According to PBEsol, Cd_Sc (site 1 of 4) in ordered Sc₂Hf₀.₅Ti₀.₅O₅ (space group Cm, #8) (1 of 12 replaced) has a substitution energy of 8.59 eV.

At the HSE06 level, W_Ni in γ-dinickel orthosilicate (doped with 12.5% tungsten) shows a calculated gap between filled and empty levels of 1.138 eV and a net spin moment of the cell of 16 μB.

At the r2SCAN level, Cs2TaBr6 (space group Fm-3m) shows a volume of 35.4 Å³ per atom.

According to HSE06, VCu₃STe₃ (space group R3m, #160) has an elastic constant C33 of 51.92 GPa, an elastic constant C44 of 19.31 GPa, a Poisson's ratio (Hill average) of 0.243, a longitudinal speed of sound in a polycrystal of 3.242 km/s, a transverse speed of sound in a polycrystal of 1.889 km/s and an elastic Debye temperature of 213.4 K.